Computed values

wurtzite ZnS [P63mc] was studied in PBEsol+D3, where its theoretical direct band gap equals 2.612 eV. When it is measured, the band gap is 3.91 eV (2H, 2 K, gap at Gamma). Within PBEsol, zincblende tin monocarbide (uniaxial [110] strain of -0.8%) is found to have a theoretical direct band gap of 0.785 eV. An ultrathin sheet of Sn3S2Se4 (biaxial strain ε∥ = -0.8%) was studied in PBE, where its theoretical direct band gap equals 0.847 eV. chalcopyrite-type zinc tin antimonide (pressure: 4 GPa) was studied in r²SCANh, where its theoretical direct band gap equals 0.991 eV. As measured, ZnSnSb2 (chalcopyrite, I-42d) at ambient pressure has a band gap of 0.4 eV (298 K). Within HSE06@PBE, Li2BiNbO6 [R3] (uniaxial [0001] strain of +0.5%) is found to have a theoretical direct band gap of 3.242 eV. 6H-carborundum [P63mc] ([11-20]–[0001] shear strain: +3.6%) was studied in HSE06@PBE, where its theoretical direct band gap equals 4.125 eV. In experiments on unstrained SiC (cubic, F-43m), the smallest direct gap is 6.0 eV (300 K). Within PBE, MgZnSSe [P3m1] is found to have a theoretical direct band gap of 1.841 eV. GeSi3 [P-3m1] was studied in PBE, where its theoretical direct band gap equals 0.660 eV. Within HSE06@PBE, GeSi2N4 [Pm] is found to have a theoretical direct band gap of 5.170 eV. Within HSE06@PBE, LiYNCl [R3m] is found to have a theoretical direct band gap of 4.777 eV. Pb2Cd2S3Se [P3m1] was studied in PBE, where its theoretical direct band gap equals 1.311 eV. SrBaZr2O6 [P4/mmm] was studied in PW91, where its theoretical direct band gap equals 3.531 eV.